Calculated properties

Compound, Symmetry, Method, Formation energy per atom [eV per atom]
Ba₂SrCu₂Sc₂O₅Se₂, Cmmm, DFT-r2SCAN, -2.63
Ni13Pd2Al4Si, P4/m, DFT-r2SCAN, -0.43